| crystal | symmetry | case | theory | remark | result |
|---|---|---|---|---|---|
| orthorhombic BaLaNO | Pca21 | neutral vacant La site, 32-atom cell, from the pure elements | r2SCAN+D4 | doubtful: it includes the strain energy of another functional's geometry | formation enthalpy 8.5 eV |
| cubic Ba4O3 | P-43m | substitutional Sr on the Ba site, 1 in 16 | HISS | - | calculated widest DOS gap near the Fermi level EF 2.265 eV; calculated ε(lowest unoccupied) − ε(highest occupied) 0.449 eV |